Simulation summary

a-SiO$_2$ with a surface OH coverage of 4.1 per nm², reaction O-H* + MoO2Cl2 → O-MoO2Cl* + HCl at a full inhibitor layer of ethanol (bound by EtOH + OH* → C2H5O* + H2O; 3.4 per nm²), surface cell area 1.45 nm², p = 10 Pa
functional: transition-state theory on optB88-vdW//r2SCAN+rVV10
remark: not checked against measurements; one patch of a glass that a learned potential made; the slab has a lower form; with estimated vibrations
lg(k/s⁻¹) for the reaction starting from the adsorbed state, 400 °C: 2.9

a-Si$_3$N$_4$ with 4.3 NH$_2$/nm² and 4.3 NH/nm², reaction N-H* + Hf(NMe2)4 → N-Hf(NMe2)3* + HNMe2 (Hf(NMe2)4 = tetrakis(dimethylamido)hafnium) at a full inhibitor layer of butyltrihydroxysilane (bound by Si(nBu)(OH)3 + NH2* → SiC4H11O3* + NH3; 3.4 per nm²), surface cell area 1.16 nm², p = 10 Pa
functional: transition-state theory on ωB97M-V//r2SCAN+rVV10
remark: not checked against measurements; from a constrained structure, not a true saddle; its edge-sharing tetrahedra may be unusually reactive; one patch of a glass that a learned potential made; the slab has a lower form; with estimated vibrations
lg(k/s⁻¹) for the reaction starting from the adsorbed state, 250 °C: -54.6